r2SCAN+rVV10 run on bare Mo(110), reaction Mo(MeCp)(CO)2(NO) → O* + C8H7MoNO2* (Mo(MeCp)(CO)2(NO) = dicarbonyl(methylcyclopentadienyl)(nitrosyl)molybdenum) at a full inhibitor layer of acetic acid (bound by AcOH → C2H3O* + O* + ½ H2; 3.9 per nm²), less one molecule per cell,, 1.54 nm² cell (remark: an unconfirmed saddle) finished: dTS(N–O), reacting atoms = 1.61 Å, dTS(N–Mo), reacting atoms = 2.06 Å, dTS(O–Mo), reacting atoms = 2.04 Å
r2SCAN+rVV10 run on bare (0001) face of ruthenium, reaction Hf(NO3)4 → HfN4O12* (with its ring open) at a full inhibitor layer of acetic acid (bound by AcOH → C2H3O2* + ½ H2; 7.6 per nm²), less one molecule per cell,, 1.57 nm² of surface per supercell finished: dTS(N–O), reacting atoms = 1.64 Å, dTS(N–Ru), reacting atoms = 2.76 Å, dTS(O–Ru), reacting atoms = 2.17 Å